First-principles data

Compound  Space group  System  Theory  Density of states within about 0.2 eV of the Fermi level [states/eV per atom]  Mean in-plane stress, positive in tension [GPa]
Ti2MnIr2PdAl2  P-4m2, #115  (001)-plane biaxial strain: +0.8%  GGA-PBEsol  0.342  1.715